| formula | symmetry | case | method | result |
|---|---|---|---|---|
| BaCo<sub>2</sub>Si | P6<sub>3</sub>/mmc, No. 194 | -3.6% (0001) biaxial strain, out-of-plane dimension fixed | PBEsol+DMFT | largest lasting moment of a d shell in the paramagnet 0.337 μB; largest instantaneous moment of a d shell 1.362 μB; mass enhancement of the quasiparticles 1.569 |
| MoAu<sub>3</sub> | Pmmn, No. 59 | - | PBEsol+DMFT | largest lasting moment of a d shell in the paramagnet 1.117 μB; largest instantaneous moment of a d shell 2.181 μB; mass enhancement of the quasiparticles 1.751 |
| TiCr2AlC2 | P63/mmc | +1.12% shear strain between [11-20] and [0001] | PBEsol+DMFT | largest lasting moment of a d shell in the paramagnet 0.542 μB; largest instantaneous moment of a d shell 1.983 μB; mass enhancement of the quasiparticles 1.523 |
| Ti<sub>5</sub>Te<sub>6</sub>Se<sub>2</sub> | C2/m, No. 12 | keeping the Hf<sub>5</sub>Te<sub>6</sub>Se<sub>2</sub> lattice | PBEsol+DMFT | largest lasting moment of a d shell in the paramagnet 0.462 μB; largest instantaneous moment of a d shell 1.609 μB; mass enhancement of the quasiparticles 1.409 |
| Fe<sub>5</sub>Co<sub>4</sub>Ni | P4/m, No. 83 | shear strain of +4.5% between the [100] and [001] directions | PBEsol+DMFT | largest lasting moment of a d shell in the paramagnet 2.318 μB; largest instantaneous moment of a d shell 2.616 μB |
| VNi7 | Fm-3m | +2% biaxial strain in the (001) plane | PBEsol+DMFT | largest lasting moment of a d shell in the paramagnet 0.346 μB; largest instantaneous moment of a d shell 1.936 μB; mass enhancement of the quasiparticles 1.850 |
| PdCu<sub>4</sub> | P4<sub>2</sub>/m, No. 84 | - | PBEsol+DMFT | largest lasting moment of a d shell in the paramagnet 0.013 μB; largest instantaneous moment of a d shell 0.583 μB; mass enhancement of the quasiparticles 1.004 |
| Ba<sub>3</sub>SrMn<sub>2</sub>O<sub>6</sub> | C2, No. 5 | keeping the Ba<sub>3</sub>SrCu<sub>2</sub>O<sub>6</sub> lattice | PBEsol+DMFT | largest lasting moment of a d shell in the paramagnet 4.704 μB; largest instantaneous moment of a d shell 4.735 μB |
| Ti<sub>2</sub>Al<sub>3</sub> | I4/mmm, No. 139 | - | PBEsol+DMFT | largest lasting moment of a d shell in the paramagnet 0.195 μB; largest instantaneous moment of a d shell 1.642 μB; mass enhancement of the quasiparticles 1.188 |
| VMo<sub>2</sub>O<sub>8</sub> | P-3m1, No. 164 | - | PBEsol+DMFT | largest lasting moment of a d shell in the paramagnet 0.854 μB; largest instantaneous moment of a d shell 1.538 μB |
| HfNiC<sub>2</sub> | P4/nmm, No. 129 | - | PBEsol+DMFT | largest lasting moment of a d shell in the paramagnet 0.016 μB; largest instantaneous moment of a d shell 1.042 μB; mass enhancement of the quasiparticles 1.121 |
| AgCu<sub>4</sub>CoSn<sub>2</sub> | Pmm2, No. 25 | - | PBEsol+DMFT | largest lasting moment of a d shell in the paramagnet 0.867 μB; largest instantaneous moment of a d shell 1.552 μB; mass enhancement of the quasiparticles 1.935 |
| Ru<sub>2</sub>CoPt<sub>4</sub>Cu | P4/mmm, No. 123 | - | PBEsol+DMFT | largest lasting moment of a d shell in the paramagnet 1.329 μB; largest instantaneous moment of a d shell 1.835 μB; mass enhancement of the quasiparticles 2.057 |
| CoRh | Pnma | - | PBEsol+DMFT | largest lasting moment of a d shell in the paramagnet 0.876 μB; largest instantaneous moment of a d shell 1.699 μB; mass enhancement of the quasiparticles 2.000 |
| Ni<sub>2</sub>CuS<sub>6</sub> | C2/m, No. 12 | - | PBEsol+DMFT | largest lasting moment of a d shell in the paramagnet 0.354 μB; largest instantaneous moment of a d shell 1.100 μB; mass enhancement of the quasiparticles 1.599 |
| C<sub>18</sub>H<sub>16</sub>Cl<sub>2</sub>N<sub>4</sub>Pd | P-1, No. 2 | under an applied pressure of 0.5 GPa | PBEsol+DMFT | largest lasting moment of a d shell in the paramagnet 0.105 μB; largest instantaneous moment of a d shell 0.823 μB |